DFT results

Within DFT (r2SCAN), As1 Pd1 Pt14 (Amm2, no. 38) is found to have a mean atoms-in-molecules (AIM) basin volume for Pd of 13.9 Å^3, a mean atoms-in-molecules (AIM) basin volume for Pt of 15.8 Å^3 and a mean atoms-in-molecules (AIM) basin volume for As of 13.6 Å^3.
Within r2SCAN+rVV10, YC (C2/m) is found to have an orbital-resolved DOS at E_F for Y 4d (eV⁻¹ per Y atom) of 0.70 and an orbital-resolved DOS at E_F for C 2p (eV⁻¹ per C atom) of 0.13.
Co1 F8 Na5 (Cmmm, no. 65) was studied in r2SCAN+U, where its magnetic moment per atom equals 0.29 μ_B/atom.
Within DFT (r2SCAN), Mg7 Rh1 (R-3m, no. 166) is found to have a plasma energy of 5.97 eV, an rms Fermi velocity ⟨v_F²⟩^(1/2) of 8.60 ×10⁵ m/s, a product of electrical resistivity ρ and carrier mean free path λ of 12.1 ×10⁻¹⁶ Ω m², a lowest plasma frequency ω_p of 5.61 eV, a ħω_p (max) of 6.15 eV and a product of resistivity and electron mean free path along the most favourable axis of 11.6 ×10⁻¹⁶ Ω m².